First-principles data

polar orthorhombic (Pca21) Hf0.25Zr0.75O2 with Si on 6.25% of the cation sites, 0 GPa, Zr23Hf7Si2O64 quasirandom supercell, single configuration by r2SCAN+rVV10 (remark: a more distorted form of the stress-free polar phase is lower) => effective coordination number of Si 5.2, mean bond length of Si 1.793 Å, effective coordination number of Zr 6.4, mean bond length of Zr 2.131 Å, effective coordination number of Hf 6.3, mean bond length of Hf 2.109 Å